Simulation summary

tetragonal Ta₅RhPt₄(101) slab [No. 123], 11.1 Å thick film by r²SCAN → work function 4.60 eV
orthorhombic Ca₈PdAu₅Zn₂ [No. 42] by r2SCAN+rVV10 → formation energy -0.66 eV per atom
rhombohedral Rb₄CdP₂ [No. 166] by PET-OMat-S (machine-learned potential) → bulk modulus 14 GPa
tetragonal Ag₃CuAl₃ [No. 107], Co_Ag (next to 4 Ag, 5 Al and 4 Cu), 1 out of 15 by r2SCAN+rVV10 → density of states within about 0.4 eV of the Fermi level 0.243 states/eV per atom
wurtz-stannite Cu₂CdSiSe₄, Hg_Cd, 1 out of 4 by r²SCAN → substitution energy 0.98 eV
monoclinic Ga₂AlP₃ [No. 9], neutral V_Al, 48-atom simulation cell by DD-r2SCANH → theoretical widest gap near the Fermi level 1.273 eV, largest spin moment on one atom 0.390 μB
tetragonal Mg₅Rh₄Pd(110) slab [No. 123], 4.4 Å thick film by r²SCAN → mean distance to the nearest neighbour 2.632 Å, distance between the film's outermost nuclei 3.205 Å, shortest distance between two atoms 2.591 Å
trigonal Sc₆PtSn₂ [No. 157], neutral Ptᵢ, 27-atom simulation cell, with respect to the elemental phases by HSE06 (remark: doubtful: it includes the strain energy of another functional's geometry) → formation energy -0.94 eV
orthorhombic Y₄Sb₃S [No. 65], neutral Yᵢ, 32-atom simulation cell by r²SCAN → density of states within about 0.4 eV of the Fermi level 0.352 states/eV per atom
orthorhombic LaCo₂Zn₅(010) slab [No. 71], 3.6 Å thick film by HSE12s → theoretical band gap 0.00 eV
trigonal KLiHgF₆ [No. 149], neutral Kᵢ, 27-atom simulation cell, with respect to the elemental phases by r²SCAN → formation energy -5.72 eV
rhombohedral AgAl₆ [No. 166], Cd_Ag, 1 out of 4 by PET-OMat-S (machine-learned potential) → substitution energy 0.43 eV